{"formula": "gaseous VO(SiH3)Cl2", "xc": "ωB97X-D3(BJ)", "remark": "a species has a lower, rearranged form", "electric dipole moment [D]": 1.19}